{"formula": "Bi2MnO6", "sg": "P312", "xc": "r2SCAN meta-GGA", "largest atomic moment [μB]": 2.48, "magnetisation [T]": 0.00, "lead of parallel spins over the best other order [meV per magnetic atom]": -16}
{"formula": "Zr2Tl2N", "sg": "P-3m1", "case": "(0001)-oriented surface", "xc": "r2SCAN+rVV10", "surface energy [J/m²]": 0.7}
{"formula": "MgSnCl6", "sg": "P312", "xc": "r2SCAN+rVV10", "volume [Å³ per atom]": 25}
{"formula": "Lu2Os", "sg": "I4/mmm", "xc": "DFT (PBE)", "net magnetic moment [μB per atom]": 0.0}